HSE06 gives BaSrScNbO6 [P42/m] a net moment of 0.00 μB per atom.
PBEsol gives LaNi2Ru3 [P6/mmm] a net moment of 0.00 μB per atom.